{"formula": "half-Heusler HfIrSb", "xc": "DFT-r2SCAN", "electronic part of the relative permittivity at the r²SCAN level": 14.34}